DFT results

[r2SCAN, static, by perturbation theory] LiBH4 [F-43m]: static Kurtz–Perry effective NLO coefficient d_KP = 0.08 pm/V, max. static d_eff (all polarizations parallel) = 0.11 pm/V
[DFT-r2SCAN] RaAuH2 [P4/mbm]: heat of formation = -0.4 eV/atom